First-principles data

vanadium molybdenum oxide (V₂MoO₈) (#5) by DFT-r2SCAN (remark: doubtful: a label or description may not fit the structure that was computed) → E − E(Cmm2 ordering) 2.975 meV per atom